| Formula | Space group | Case | Method | Remark | Result |
|---|---|---|---|---|---|
| α-quartz GeO2 | - | Mg_Ge defect, charge -1, spin 1/2, about C2 symmetry, nucleus: O with 2 Ge at 1.74 to 1.75 Å, 2.93 Å from the atom with the most spin, mean of 2 alike | r2SCAN on HSE06 geometries | - | C_Q(¹⁷O) -7.43 MHz; Voronoi spin population of the atom 0.022 electrons |
| monoclinic ZrO2 | P21/c | Cl on O's site next to Ta on Zr's site, charge +1, spin 1/2, on the O site with 3 Zr at a mean 2.09 Å, about C1 symmetry, nucleus: O with 2 Zr at 2.08 to 2.11 Å and 1 Ta at 2.10 Å, 2.1 Å from the atom with the most spin | r2SCAN on HSE06 geometries | - | C_Q(¹⁷O) -2.33 MHz; Voronoi spin population of the atom 0.048 electrons |
| o-HfO2 | #29 | v_O–Si_Hf center, charge +1, spin 1/2, on the O site with 4 Hf at a mean 2.18 Å, about C1 symmetry, nucleus: O with 4 Hf at 2.12 to 2.32 Å, 4.11 Å from the atom with the most spin | PBEsol on HSE06 geometries | the electron may be partly the host's own; the sign means little, as η is near 1 | C_Q(¹⁷O) -1.09 MHz |
| HfZrO4 | #7 | Si_Hf–La_Zr center, polar orthorhombic phase, Hf and Zr in alternate (001) planes, charge 0, spin 1/2, about C1 symmetry, nucleus: O with 1 Si at 1.70 Å, 2 Zr at 2.27 to 2.41 Å and 1 Hf at 2.71 Å, 2.59 Å from the atom with the most spin | r2SCAN on HSE06 geometries | a lower, rearranged state exists | C_Q(¹⁷O) -3.91 MHz; Voronoi spin population of the atom 0.023 electrons |
| rutile (TiO2) | - | Co_Ti defect, charge +2, spin 3/2, about Cs symmetry, nucleus: O with 3 Ti at 1.91 to 2.01 Å, 4.36 Å from the atom with the most spin, mean of 2 alike | r2SCAN on HSE06 geometries | a lower, rearranged state exists | C_Q(¹⁷O) 1.33 MHz; Voronoi spin population of the atom 0.019 electrons |
| beta-Ga2O3 | #12 | Ca_Ga defect, charge +1, spin 1, on the Ga site with 6 O at a mean 2.00 Å, about C1 symmetry, nucleus: O with 3 Ga at 1.91 to 2.06 Å, 4.92 Å from the atom with the most spin | r2SCAN on HSE06 geometries | - | C_Q(¹⁷O) -2.03 MHz; Voronoi spin population of the atom 0.372 electrons |
| alpha-quartz SiO2 | P3221 | Mg on Si's site next to Sn on Si's site, charge -1, spin 1/2, about C1 symmetry, nucleus: O with 1 Si at 1.60 Å and 1 Mg at 1.91 Å, 2.31 Å from the atom with the most spin | r2SCAN on HSE06 geometries | HSE06, which gave the structure, may spread the hole too far | C_Q(¹⁷O) -5.01 MHz; Voronoi spin population of the atom 0.356 electrons |
| sapphire (Al2O3) | - | Cu_i–Ga_Al center, charge +2, spin 1/2, about C1 symmetry, nucleus: O with 1 Cu at 1.91 Å and 4 Al at 1.91 to 2.09 Å, 1.91 Å from the atom with the most spin | r2SCAN on HSE06 geometries | - | C_Q(¹⁷O) 2.64 MHz; Voronoi spin population of the atom 0.102 electrons |
| wurtzite ZnO | P63mc | Ag on Zn's site next to a vacancy of Zn, charge 0, spin 1/2, about Cs symmetry, nucleus: O with 4 Zn at 1.98 Å, 2.98 Å from the atom with the most spin | PBEsol on HSE06 geometries | not a gapped ground state in this method; the sign means little, as η is near 1 | C_Q(¹⁷O) -0.34 MHz |
| MgO | - | Na_Mg–B_Mg center, charge -1, spin 1/2, about Cs symmetry, nucleus: O with 5 Mg at 1.96 to 2.05 Å, 2.76 Å from the atom with the most spin | r2SCAN on HSE06 geometries | - | C_Q(¹⁷O) 1.49 MHz; Voronoi spin population of the atom 0.036 electrons |
| HfSiO4 | I41/amd | B on Si's site next to interstitial H, charge -1, spin 1/2, about C1 symmetry, nucleus: O with 1 Si at 1.65 Å and 2 Hf at 2.08 to 2.26 Å, 2.79 Å from the atom with the most spin | r2SCAN on HSE06 geometries | this charge is never the stable one | C_Q(¹⁷O) 2.82 MHz; Voronoi spin population of the atom 0.052 electrons |
| hexagonal La2O3 | #164 | Sb_La defect, charge -1, spin 1/2, about Cs symmetry, nucleus: O with 5 La at 2.43 to 2.82 Å, 2.8 Å from the atom with the most spin | HSE06 | this charge is never the stable one; the sign means little, as η is near 1 | C_Q(¹⁷O) 0.54 MHz; quadrupolar asymmetry parameter η_Q 0.94 |
| ZrSiO4 | #141 | F_O–F_O center, charge +1, spin 1/2, about C2 symmetry, nucleus: O with 1 Si at 1.63 Å and 2 Zr at 2.16 to 2.24 Å, 2.24 Å from the atom with the most spin, mean of 2 alike | r2SCAN on HSE06 geometries | this charge is never the stable one | C_Q(¹⁷O) -2.83 MHz; Voronoi spin population of the atom 0.006 electrons |